DFT results

formula  symmetry  theory  remark  Pugh's ratio B/G  longitudinal elastic wave velocity (v$_{l}$) [km/s]  transverse sound velocity [km/s]  v$_{m}$ [km/s]  Debye temperature [K]  κ$_{min}$ [W/(m K)]
Pt$_{2}$MgScCa  I$\bar{4}$m2, No. 119  r²SCAN  metallic, and in good metals electrons carry most of the heat  3.24  3.97  1.86  2.09  224  0.56
ZnGdCsSe$_{3}$  Cmcm, No. 63  r2SCAN+rVV10  -  1.55  3.11  1.83  2.03  194  0.39